MoW in P2/m (+3% biaxial (001) strain at constant perpendicular cell length) was studied in EAM (force field), where its strain energy Es equals 54.73 meV per atom and its mean biaxial stress (tension positive) equals 17.19 GPa.

Within PW91, Sn2Cu12SiGe in Fmm2 ((010) in-plane biaxial strain of -3%) is found to have a DOS within ~0.4 eV of EF of 0.254 states/eV per atom.

Within DFT-PBE, hexagonal close-packed zinc metal is found to have a DOS within ~0.2 eV of EF of 0.259 states/eV per atom and an average band velocity magnitude at EF of 10.94 10⁵ m/s.

Within HSE06@PBE, CdZnS2 in P-4m2 (-4.5% uniaxial strain along [100]) is found to have a theoretical energy gap of 2.19 eV.

Within optB86b-vdW, Bi2Sn2Ni3 in Cm (-2% [100] uniaxial strain) is found to have a DOS within ~0.2 eV of EF of 0.504 states/eV per atom.

HfMoCN in I-4m2 was studied in rev-vdW-DF2, where its DOS within ~0.2 eV of EF equals 0.491 states/eV per atom.

Within MACE-MPA-0 (machine-learned potential), BaCaHf2O6 in P4mm (remark: without LO-TO splitting) is found to have a highest Γ-point phonon frequency of 767 cm-1.

Within PET-OMAD-S (machine-learned potential), Nb5Ta3N8 in Imm2 (+2.4% [001] uniaxial strain) is found to have a volume per atom of 10.6 Å3/atom.

tetragonal calcium titanium oxide ((001) in-plane biaxial strain of +1.2%) was studied in DFT-PBE, where its strain energy Es equals 2.765 meV per atom and its mean biaxial stress (tension positive) equals 3.433 GPa.

InGaAl4N6 in Cm (-1.5% uniaxial strain along [010]) was studied in DFT-PBEsol, where its strain energy Es equals 2.310 meV per atom and its uniaxial stress σ (positive in tension) equals -4.264 GPa.

Within DFT-PBEsol, scandium orthoniobate in I-4m2 is found to have a directionally averaged hole effective mass (harmonic mean) of 2.318 m_0.

Within DFT (LDA), Hf2SrSnO6 in Amm2 is found to have a volume per atom of 13.6 Å3/atom.

Al2Cu3 in C2/m ((001) in-plane biaxial strain of +1.5%) was studied in RPBE, where its volume per atom equals 13.4 Å3/atom.

Within DFT (r2SCAN), SbTe in P6_3/mmc (B4-type starting model) (remark: doubtful: it includes the strain energy of another functional's geometry) is found to have a heat of formation of 0.26 eV per atom.

Within DFT-PBEsol, LaSc2S4I in P4/mmm is found to have a theoretical minimum direct band gap of 0.684 eV.

Within BLYP, MoW2TaC4 in Amm2 (remark: doubtful: it includes the strain energy of another functional's geometry) is found to have a heat of formation of -0.23 eV per atom.